trigonal AuCuAl [P3m1, no. 156] was studied in MACE-MPA-0 (machine-learned potential) (remark: doubtful: the cell is unstable against strain in DFT), where its C11 equals 182.3 GPa, its C12 equals 96.10 GPa, its C13 equals 69.48 GPa, its C33 equals 173.1 GPa and its C44 equals 11.11 GPa.